B19 MoIr [Pmma], averaged over orientations, single crystal with fully diffuse surfaces
functional: RPBE + a Boltzmann size-effect model
remark: not checked against measurements; its bulk resistivity comes from a calculation that missed its lab check
electrical resistivity at T = 295 K for a square cross-section interconnect line with 5 nm width: 26.3 μΩ-cm
electrical resistivity at T = 295 K for a square cross-section interconnect line with 10 nm width: 18.9 μΩ-cm
electrical resistivity at T = 295 K for a square cross-section interconnect line with 20 nm width: 15.1 μΩ-cm
electrical resistivity at T = 295 K for a square cross-section interconnect line with 50 nm width: 13.0 μΩ-cm

gaseous SbH2, name: antimony dihydride
functional: PBE0-D3(BJ)//ωB97X-D3(BJ)
remark: not checked against measurements
IE_v: 8.72 eV
adiabatic ionisation energy: 8.73 eV
vertical electron affinity: 1.27 eV
adiabatic electron affinity EA_ad: 1.30 eV
anion VDE: 1.28 eV